First-principles data

methylated amorphous SiO2 (a model of SiOCH), with 2.8 Si-CH3 and 1.4 OH per nm², bis(ethylbenzene)molybdenum adsorbed, 1.45 nm² cell | transition-state theory on HSE06-D3(BJ)//r²SCAN+rVV10 (remark: not checked against measurements; one patch of a glass that a learned potential made; the slab may have a lower form) | Arrhenius activation energy for molecular desorption (250 °C) 0.87 eV | decadic logarithm of the molecular desorption rate constant in s⁻¹ at 150 °C 8.0 | decadic logarithm of the molecular desorption rate constant in s⁻¹ at 250 °C 10.0 | decadic logarithm of the molecular desorption rate constant in s⁻¹ at 350 °C 11.3 | decadic logarithm of the molecular desorption rate constant in s⁻¹ at 450 °C 12.2